rhombohedral Cs2Tl2Cl3F3 (R3m), Pb_Tl center (site 1 of 2), 1 out of 6 by PBE (remark: doubtful: the moment doesn't fit the electron count, so bands are partly filled on this k-mesh) => M_tot per cell 0.556 Bohr magnetons, largest local spin magnetic moment μ_spin 0.083 Bohr magnetons
SnSiO4 (P21), P substituting for O (site 7 of 8), 1 in 16 by PBEsol => M_tot per cell 1 Bohr magnetons, largest local spin magnetic moment μ_spin 0.317 Bohr magnetons
β-silicon nitride, neutral H_i center, 42 atoms per supercell by TPSS (remark: doubtful: the moment doesn't fit the electron count, so bands are partly filled on this k-mesh) => M_tot per cell 0.570 Bohr magnetons, largest local spin magnetic moment μ_spin 0.017 Bohr magnetons
HfZr2TiO8 (I-4), V substituting for Ti, 1 in 4 by PBEsol => M_tot per cell 0.998 Bohr magnetons, largest local spin magnetic moment μ_spin 0.909 Bohr magnetons
defect chalcopyrite zinc aluminum selenide, neutral V_Al center (site 1 of 2), 35 atoms per supercell by PBE => M_tot per cell 3 Bohr magnetons, largest local spin magnetic moment μ_spin 0.343 Bohr magnetons
monoclinic K8LiAlP4 (C2/m), Ge_P center (8-fold site), with 12.5% germanium by PBE (remark: doubtful: the moment doesn't fit the electron count, so bands are partly filled on this k-mesh) => M_tot per cell 1.111 Bohr magnetons, largest local spin magnetic moment μ_spin 0.151 Bohr magnetons
ThO2 (Fm-3m), N substituting for O, 1 in 16 by r²SCAN => M_tot per cell 1 Bohr magnetons, largest local spin magnetic moment μ_spin 0.605 Bohr magnetons
trigonal Ga2Al2Se3S (P3m1), Cl_S center (site 1 of 2), with 12.5% chlorine by r2SCAN+D3(BJ) => M_tot per cell 1 Bohr magnetons, largest local spin magnetic moment μ_spin 0.054 Bohr magnetons
rhombohedral Mg2TiGeO6 (R3), Bi_Ge center, 1 out of 4 by PBE => M_tot per cell 0.998 Bohr magnetons, largest local spin magnetic moment μ_spin 0.161 Bohr magnetons
hexagonal SiO2 (silica) (P6322), Ga_Si center, 1 out of 12 by PBE => M_tot per cell 0.999 Bohr magnetons, largest local spin magnetic moment μ_spin 0.135 Bohr magnetons
SnGe2O6 (C2/c), Bi substituting for Sn, 1 in 4 by AM05 => M_tot per cell 0.930 Bohr magnetons, largest local spin magnetic moment μ_spin 0.161 Bohr magnetons
orthorhombic MgSiN2 (Pna21), Ag substituting for Mg, 1 in 8 by PBEsol (remark: doubtful) => M_tot per cell 0.323 Bohr magnetons, largest local spin magnetic moment μ_spin 0.082 Bohr magnetons